Formula & Symmetry & Case & Functional & Remark & Result \\
\hline
C2 Mo1 Si1 Ti2 & No. 187 & neutral native Ti interstitial, 48-atom cell, chemical potentials of the pure elements & HSE06 & doubtful: it includes the strain energy of another functional's geometry & defect formation energy 0.60 eV \\
Al3In2As2Sb3 & Cm & - & r2SCAN+rVV10 & doubtful: it includes the strain energy of another functional's geometry & energy of mixing ΔE_mix (reference states: In5As2Sb3 and Al5As2Sb3, both in space group Cm) 2.623 meV atom⁻¹ \\
Br1 Cl1 Fr1 H1 & No. 6 & neutral Br-site vacancy, supercell size: 32 atoms & PBEsol & - & calculated ε(lowest unoccupied) − ε(highest occupied) 1.566 eV \\
CaRhZn & Pnma & - & SevenNet-0 (machine-learned potential) & - & cell volume per atom 19.7 Å3/atom \\
TaNbS4 & Pm & - & r2SCAN+D3(BJ) & doubtful: the cells may differ in a second way, such as a distortion that only some of them made, so their differences needn't come from the stated change & density of states within about 0.4 eV of the Fermi energy 0.612 states/eV per atom; energy of mixing ΔE_mix (reference states: TaS2 and NbS2, both in space group R3m) -4.632 meV atom⁻¹ \\
La5Al2Sn & I4/mcm & neutral Al-on-Sn antisite, 32-atom cell & HSE06 & - & density of states within about 0.4 eV of the Fermi energy 0.812 states/eV per atom \\
La8Bi2SbAs3Te2 & P-1 & - & PET-OMat-S (machine-learned potential) & - & enthalpy of formation -1.40 eV/atom \\
C2 Ge1 Si2 Sn1 & No. 1 & neutral C-site vacancy (site 1 of 3), 24-atom cell, chemical potentials of the pure elements & PBEsol & - & defect formation energy -1.15 eV \\